DFT results

At the DFT-HSE06 level, the tetragonal Rb₄IrO₄ (100) surface [I4/m, no. 87] (16.3 Å thick layer) (remark: not the ground state) shows a valence band maximum below the vacuum level of 2.09 eV.
According to rVV10, Cr substituting for Ta (site 1 of 2) in 6R-TaSe2 [R3m] (1 in 8) (remark: doubtful: the cells may differ in a second way, such as a distortion that only some of them made, so their differences needn't come from the stated change) has a substitution energy of 0.71 eV.
According to SCAN0, a neutral Ge-on-Si antisite defect (Ge_Si) in rhombohedral SnGe₂Si₃N₈ [R3̄m, no. 166] (28-atom supercell) has a calculated largest gap near E_F of 4.334 eV and a calculated electronic gap between occupied and empty levels of 4.334 eV.
At the DD-r2SCANH level, Rb substituting for Ba (5-fold site) in Ba3WO6 [C2/m] (1 in 12) (remark: doubtful: the k-mesh, or the interpolation on it, may be too coarse) shows a calculated largest gap near E_F of 3.951 eV and a calculated electronic gap between occupied and empty levels of 0.751 eV.
At the DFT-r2SCAN level, the (010) surface of TaWMo2 [Imm2] (4.5 Å film) shows a work function φ of 4.53 eV.
According to DFT-PBEsol, RaGaAs [P3m1] has a G_H of 21.72 GPa, a polycrystalline Young's modulus (Hill) of 55.17 GPa, a C11 of 65.97 GPa, a C12 of 20.12 GPa, a C13 of 32.33 GPa and a C33 of 58.91 GPa.
At the DFT-HSE06 level, the neutral Ag vacancy (V_Ag) in monoclinic Ag₂CdSnS₂Se₂ [C2, no. 5] (32-atom supercell, elemental reference states) (remark: doubtful: it includes the strain energy of another functional's geometry) shows a formation energy E_f of 1.54 eV.
According to MEAM (force field), cubic CoV [Pm3̄m, no. 221] has a mean atomic volume of 11.3 Å^3/atom.
At the DFT-r2SCAN level, a sheet of ZrSn2Se6 shows an a-axis lattice constant of 6.663 Å and a distance between the outermost atomic planes of 3.138 Å.
According to DFT-r2SCAN, tetragonal TiMoWO₉ [P4mm, no. 99] (remark: doubtful: two programs disagree under PBEsol) has a magnetization M of 0.17 μ_B/atom.
At the r2SCAN+SOC level, CeCoSb2 [P4/nmm] (remark: doubtful) shows a magnetization M of 0.15 μ_B/atom.
According to PBEsol+DMFT, orthorhombic Fe₅CoPd₄ [Pmmm, no. 47] has a calculated E_g of 0.00 eV.
According to DFT-PBEsol, the neutral Ag vacancy (V_Ag) (next to 6 Ag, 2 Au and 4 Pt) in orthorhombic PtAuAg₂ [Pmm2, no. 25] (32-atom supercell) has a N(E) within ~0.4 eV of E_F of 0.418 states/eV per atom.
According to DFT-r2SCAN, a neutral Ti interstitial in Ti2ZnO [P21/m] (32-atom cell) has a greatest distance moved by any host atom of 1.043 Å.
According to DFT-PBEsol, the neutral Mg vacancy (V_Mg) in tetragonal MgAg₂AsS₄ [I4̄, no. 82] (32-atom supercell) has a N(E) within ~0.4 eV of E_F of 0.279 states/eV per atom.
According to DFT-PBEsol, the neutral Ag vacancy (V_Ag) in tetragonal NbAu₄Ag [P4/mmm, no. 123] (24-atom supercell) has a N(E) within ~0.4 eV of E_F of 0.500 states/eV per atom.
At the DFT (LDA) level, cubic MgIn₅O₈ [F4̄3m, no. 216] (remark: doubtful: it includes the strain energy of another functional's geometry) shows a heat of formation of -1.97 eV/atom.
At the MS-B86bl level, the (10-11) surface of Ir4Ni [R-3m] (9.3 Å film) (remark: doubtful: it includes the strain energy of another functional's geometry) shows a specific surface energy of 3.10 J m⁻².
According to DFT-r2SCAN, a neutral Tl-on-Pd antisite defect (Tl_Pd) in cubic TlPdF₃ [Pm3̄m, no. 221] (40-atom supercell) has a N(E) within ~0.4 eV of E_F of 0.216 states/eV per atom.
At the PET-OMat-S (machine-learned potential) level, Sc6PAs5 [C2/m] shows a frequency of the lowest Γ-point optical mode (negative values denote imaginary frequencies) of 118.5 cm-1.
According to DFT-HSE06, monoclinic Ni₄AgCu₄Sn₃ [Cm, no. 8] has a N(E) within ~0.4 eV of E_F of 0.323 states/eV per atom.
According to mBEEF, trigonal NaMgCuF₆ [P312, no. 149] (remark: doubtful) has an electron effective mass m* of 6.58 m0.
At the DFT-r2SCAN level, Br incorporated on the F sublattice (Br_F) in cubic Rb₂CaZnF₆ [Fm3̄m, no. 225] (on 1 of 24 sublattice sites) shows an average distance from the dopant site to its 2 nearest neighbors of 2.481 Å and a relative change in volume per atom of 4.771 %.
According to DFT-PBEsol, the (11-20) surface of CoO [P63mc] (8.6 Å film) (remark: not the ground state) has a work function φ of 5.12 eV. As measured, CoO (Fm-3m) has a work function of 4.6 eV (photoemission spectroscopy).